According to DFT (PBEsol), the (100) surface of Pb3SSe2 (Immm) (6.4 Å slab) has an E_vac − E_F of 4.41 eV.
At the DFT (PBE) level, a (010) film of TiGe2 (about 11 Å thick) shows an E_vac − E_F of 4.53 eV.
According to DFT (PBEsol), the (110) surface of AlCuCoW (P4mm) (5.9 Å slab) has an E_vac − E_F of 4.67 eV.
According to r2SCAN meta-GGA, a (110) surface slab of Mo (molybdenum) (thickness ~9 Å, Fe replacing the outermost Mo atoms) has an E_vac − E_F of 4.27 eV.
At the DFT (PBE) level, the (110) surface of Fe2CoNi2 (I4/mmm) (7.0 Å film) shows an E_vac − E_F of 4.34 eV.
At the DFT-LDA level, the (110) surface of fcc copper (3.8 Å slab) shows an E_vac − E_F of 4.72 eV. When it is measured, the work function is 4.7 eV (fcc, (110) face).
At the r2SCAN meta-GGA level, the (001) surface of NiSi (Pmmn) (4.7 Å film) shows an E_vac − E_F of 4.59 eV. Experimentally, NiSi (Pnma) has a work function of 4.82 eV.
According to DFT (PBEsol), a free-standing 2D crystal of WNbTe3S (remark: doubtful) has an E_vac − E_F of 4.74 eV.